Computed values

| Crystal | Symmetry | Method | Remark | ΔE_mix vs. Pm-3m RuGe and Pm-3m RuZr [meV/atom] |
|---|---|---|---|---|
| Ru2ZrGe | P4/mmm, #123 | rev-vdW-DF2 | doubtful: the cell and its end members may not have kept one structure | -107.6 |